Simulation summary

low-cristobalite SiO2(101) surface with 4.9 F per 100 Å², etch step (*O)3SiF + HF(g) + NH3(g) → (*O)2SiF2 + *OH + NH3(g) (HF breaking the Si-O back bond, with NH3 as the proton's relay), in-plane cell area of 1.63 nm² / HSE06-D3(BJ)//r2SCAN+rVV10 with a CCSD(T) cluster correction (remark: r2SCAN+rVV10 missed its lab check on barriers; a higher saddle may lie on the way; the saddle covers only a later part of the step) / activation energy from the adsorbed state: 0.83 eV / ETS (relative to separated reactants): -0.07 eV / overall activation barrier including desorption (largest uphill energy difference from any state to a later one): 0.83 eV